HfNb2Ni6Ga3 [No. 71]
functional: r²SCAN
remark: doubtful: the cell and its end members may not have kept one structure
energy of mixing from NbNi2Ga and HfNi2Ga in the Fm-3m structure: -5.459 meV/atom